Simulation summary

compound & symmetry & system & functional & result \\
\hline
Ti$_7$Rh & Immm, #71 & (100) facet, film thickness 7.7 Å & r2SCAN & calculated bandgap 0.0 eV \\
ordered Mg$_{0.5}$Cd$_{0.5}$Se$_{0.25}$Te$_{0.75}$ & C2, #5 & neutral Te monovacancy (V$_{\mathrm{Te}}$) (site 1 of 3), 32-atom supercell, elemental reference states & r2SCAN & formation enthalpy 3.3 eV \\